Computed values

We ran PBE0 on Zn2CdS3 in Cmc2_1, No. 36 (remark: doubtful: it includes the strain energy of another functional's geometry) and found that its ΔH_mix relative to CdS (P63mc) and ZnS (P63mc) is 4.197 meV/atom.